crystal & system & functional & remark & surface stress along the 5.18 Å cell edge (tensile positive) [N/m] & surface stress f$_{⊥}$ (perpendicular to the 5.18 Å cell edge, positive for tension) [N/m] & unsigned shear surface stress along the cell's 5.18 Å side [N/m] \\
\hline
isolated slab with 8 metal-atom layers built from bulk P21/c HfO$_{2}$ in the ($\bar{1}$01) orientation & HCl uptake: 1 per 35 Å² per face & r²SCAN+rVV10 & not checked against measurements & 0.54 & 2.64 & 0.01 \\
a free-standing (100) film of 8 cation layers cut from tetragonal (P42/nmc) Hf0.5Zr0.5O2 & indexed on a 3.6 × 3.6 × 5.2 Å cell, Hf and Zr in alternate planes, with 2 × (O replaced by 2 F) on each face per 37 Å² cell & r²SCAN+rVV10 & not checked against measurements; it may have no barrier to the lower form; only metastable & -0.45 & 0.46 & 0.01 \\